Simulation summary

Mn8Te3Se5 (Cm) was studied in rVV10 (remark: not the ground state), where its mean distance from the Mn site to its first shell of neighbours equals 2.555 Å.